Simulation summary

1. TlF (space group F-43m): GGA-PBE me* 0.57 m_e
2. monoclinic InCdS2Cl (space group P2/m): WC me* 0.18 m_e
3. scheelite-type NaO4I, (001) in-plane biaxial strain of +1.5%: GGA-PBE me* 0.55 m_e
4. CdAlS2Cl (space group P2/m), at 4.5 GPa: PBEsol+D3(BJ) (remark: doubtful) me* 0.28 m_e
5. hexagonal GaP, +1.5% biaxial strain parallel to (0001), zero out-of-plane strain: GGA-PBEsol me* 0.17 m_e [experimental value: unstrained GaP (F-43m): electron mass = 0.35 m_e (298 K)]
6. orthorhombic Zn2LiNa3S4 (space group Imm2), at 20 gigapascals: GGA-PBEsol me* 0.31 m_e
7. Ge4SSe2Te (space group Pm), +4.5% uniaxial strain along [001]: DFT-LDA me* 0.26 m_e
8. LiMg6GaO8 (space group P4/mmm), +1% uniaxial strain along [110]: vdW-DF-cx me* 0.43 m_e